Ag2BiCu4O8 (silver bismuth copper oxide) in I4/mmm, double counting: following, kelvin: 600; r2SCAN+DMFT at 600 K, paramagnetic; energy gap from paramagnetic DMFT 0.0 eV
Heusler Co2NbAl, double counting: fixed, kelvin: 600; r2SCAN+DMFT at 600 K with a fixed double counting, paramagnetic; energy gap from paramagnetic DMFT 0.0 eV